DFT results

We ran r²SCAN on an O atom (bonded to 1 In, 1 Ga and 2 Zn; to 1 In, 1 Ga and 1 Zn without the defect; 2.97 Å from the defect) at interstitial H (charge +1; as a hydroxyl; nearest metals Ga at 2.4 Å, In at 2.6 Å, Zn at 2.8 Å, Ga at 3.2 Å and Zn at 3.3 Å) in reduced-density amorphous InGaZnO₄ (ρ = 4.75 g cm⁻³) (remark: such values missed their lab check; a learned potential made the glass) and found that its ¹⁷O NMR quadrupolar coupling parameter C_Q is 2.57 MHz and its η_Q is 0.64.
When an O atom (bonded to 1 In and 3 Zn; 2.66 Å from the defect) at an O vacancy holding one H (charge +1; as H on metal; the missing O was bonded to 2 In and 2 Zn; nearest metals In at 1.9 Å, Zn at 2.5 Å, In at 2.6 Å, Zn at 3.0 Å and Zn at 3.4 Å) in amorphous In-Ga-Zn oxide (In:Ga:Zn = 1:1:2) is calculated with HSE06 on r2SCAN geometries (remark: such values missed their lab check; a learned potential made the glass), the ¹⁷O NMR quadrupolar coupling parameter C_Q is 2.76 MHz.
When an O atom (bonded to 3 Ga at 1.86 to 1.96 Å) in Ga₂O₃ in the amorphous phase (pristine structure from quench run 2) is calculated with HSE06 on r2SCAN geometries (remark: such values missed their lab check; a learned potential made the glass), the ¹⁷O NMR quadrupolar coupling parameter C_Q is 5.29 MHz.
When an O atom (bonded to 1 In, 1 Ga and 1 Zn; 3.22 Å from the defect) at an O vacancy holding one H (charge -1; as H on metal; the missing O was bonded to 1 In, 1 Ga and 1 Zn; nearest metals Ga at 1.4 Å, In at 1.8 Å, Zn at 2.2 Å, In at 3.2 Å and Zn at 3.3 Å) in amorphous indium gallium zinc oxide with an atomic ratio of In:Ga:Zn = 4:2:3 is calculated with LAK on r2SCAN geometries (remark: such values missed their lab check; a learned potential made the glass; it may ionize in a larger cell; metals trap two of the electrons, and in HSE06 such forms are almost never as stable as charge +1), the ¹⁷O NMR quadrupolar coupling parameter C_Q is 3.06 MHz.
We ran LAK on r2SCAN geometries on an O atom (bonded to 3 Ga; 3.01 Å from the defect) at an O vacancy holding two H (charge +2; as one H on metal and a hydroxyl; the missing O was bonded to 4 Ga; nearest metals Ga at 1.8 Å, Ga at 2.0 Å, Ga at 2.2 Å, Ga at 2.2 Å and Ga at 3.3 Å) in amorphous In-Ga oxide (In:Ga = 1:2) (remark: such values missed their lab check; a learned potential made the glass) and found that its ¹⁷O NMR quadrupolar coupling parameter C_Q is -5.75 MHz.
When an O atom (neighbours In at 2.16 Å (which has 5 O), In at 2.17 Å (6 O), In at 2.28 Å (4 O), In at 2.59 Å (5 O); 3.4 Å from the defect) at an O vacancy (charge 0; the missing O was bonded to 2 In and 2 Ga; nearest metals In at 2.1 Å, In at 2.1 Å, Ga at 2.1 Å, Ga at 2.4 Å and In at 3.5 Å) in amorphous indium gallium zinc oxide with an atomic ratio of In:Ga:Zn = 3:2:1 is calculated with HSE06 on r2SCAN geometries (remark: such values missed their lab check; a learned potential made the glass), the ¹⁷O NMR quadrupolar coupling parameter C_Q is 4.05 MHz and the η_Q is 0.33.
When an O atom (bonded to 3 In; to 3 In and 1 Zn without the defect; 2.46 Å from the defect) at an O vacancy holding one H (charge -1; as H on metal; the missing O was bonded to 2 In and 1 Ga; nearest metals Ga at 1.8 Å, In at 2.2 Å, In at 2.4 Å, Ga at 3.4 Å and Zn at 3.5 Å) in amorphous indium gallium zinc oxide with an atomic ratio of In:Ga:Zn = 3:1:2 is calculated with LAK on r2SCAN geometries (remark: such values missed their lab check; a learned potential made the glass; it may ionize in a larger cell; metals trap two of the electrons, and in HSE06 such forms are almost never as stable as charge +1), the ¹⁷O NMR quadrupolar coupling parameter C_Q is 3.51 MHz.
When an O atom (bonded to 3 In and 1 Zn at 2.00 to 2.19 Å) in amorphous In-Ga-Zn oxide (In:Ga:Zn = 2:2:1) (defect-free, quenched sample 3) is calculated with r2SCAN with semicore states (remark: such values missed their lab check; a learned potential made the glass), the ¹⁷O NMR quadrupolar coupling parameter C_Q is 1.35 MHz.
When an O atom (bonded to 4 In at 2.11 to 2.59 Å) (the lower in coupling of 2 such) in In₂O₃ in the amorphous phase (pristine structure from quench run 4) is calculated with HSE06 on r2SCAN geometries (remark: such values missed their lab check; a learned potential made the glass), the ¹⁷O NMR quadrupolar coupling parameter C_Q is -3.10 MHz.
We ran r²SCAN on an O atom (bonded to 1 In and 2 Ga; 3.67 Å from the defect) at an O vacancy holding one H (charge -1; as H on metal; the missing O was bonded to 3 In; nearest metals In at 1.6 Å, In at 2.1 Å, Ga at 3.1 Å, In at 3.5 Å and In at 3.6 Å) in amorphous In-Ga oxide (In:Ga = 1:1) (remark: such values missed their lab check; a learned potential made the glass; it may ionize in a larger cell; metals trap two of the electrons, and in HSE06 such forms are almost never as stable as charge +1; the sign means little, as η is near 1) and found that its ¹⁷O NMR quadrupolar coupling parameter C_Q is 4.33 MHz and its η_Q is 0.97.
We ran r2SCAN with semicore states on an O atom (bonded to 2 In, 1 Ga and 1 Zn at 1.93 to 2.22 Å) in amorphous indium gallium zinc oxide with an atomic ratio of In:Ga:Zn = 5:1:6 (pristine structure from quench run 3) (remark: such values missed their lab check; a learned potential made the glass; the sign means little, as η is near 1) and found that its ¹⁷O NMR quadrupolar coupling parameter C_Q is -2.03 MHz.
We ran LAK on r2SCAN geometries on an O atom (bonded to 3 In and 1 Zn; 2.74 Å from the defect) at an O vacancy (charge 0; the missing O was bonded to 2 In and 1 Zn; nearest metals In at 1.7 Å, Zn at 1.7 Å, In at 1.8 Å, Zn at 3.4 Å and Zn at 3.5 Å) in non-crystalline In-Zn oxide of metal composition In:Zn = 1:1 (remark: such values missed their lab check; a learned potential made the glass) and found that its ¹⁷O NMR quadrupolar coupling parameter C_Q is 4.14 MHz.